DFT results

Fe4Pt4Ni (space group I4/mmm) by HSE12 => near-Fermi-level density of states (DOS, window half-width ≈ 0.2 eV) 0.301 states/eV per atom, degree of spin polarisation around E$_{F}$ -42.11 %, largest local spin magnetic moment μ$_{spin}$ 3.506 Bohr magnetons
trigonal Au2 In2 Sb1 (space group #164), -1% biaxial strain in the (0001) plane by r2SCAN meta-GGA (remark: doubtful) => near-Fermi-level density of states (DOS, window half-width ≈ 0.2 eV) 0.353 states/eV per atom